Calculated properties

Ca2AsI (R-3m, no. 166) | HSE06 | computed direct band gap 2.56 eV